Crystal	Symmetry	System	Method	Remark	Result
the gas-phase dissociation ScCl2(NiPr2) → ScCl(NiPr2) + Cl	-	-	r2SCAN-D4//ωB97X-D3(BJ)	not checked against measurements	bond dissociation energy at 0 K 5.37 eV
a-InGaZnO4 terminated by OH at an areal density of 6.9 nm⁻²	-	band of the Ga-O stretch of OH bonded to Ga (one mode per cell) at the reacting site after the step O-H* + Si(OEt)4 → O-Si(OEt)3* + EtOH, supercell cross-section 1.2 nm²	PBEsol	not checked against measurements; one small patch, and a learned potential made the glass; the product may have lower forms	IR band intensity per simulation cell (electric field along the surface normal) 17 km/mol
W	Pm-3n	Au migration by the vacancy mechanism, on W's site, paired with a vacancy of W	optB86b-vdW on r2SCAN geometries	not checked against measurements	migration barrier in all three dimensions 3.27 eV; highest saddle-point energy for solute jumps, relative to the most stable solute–vacancy pair 2.13 eV; impurity–vacancy binding energy (positive if attractive) 0.48 eV
reaction SiH3N(CH3)2* → SiH2N(CH3)2* + H* on Si-terminated MnP-type RhSi(011) (axes b < a < c) precovered with 3.8 CH2CHCH2 per nm²	-	cell cross-section 1.58 nm^2	r2SCAN+rVV10//rev-vdW-DF2	the same calculation in rev-vdW-DF2 missed its lab check on clean surfaces' barriers; the layer has a lower arrangement that the search missed; the layer rearranges into a higher form than its reference, and a lower one may exist; any barrier to entering the layer is left out	ETS relative to the gas-phase reactant -0.83 eV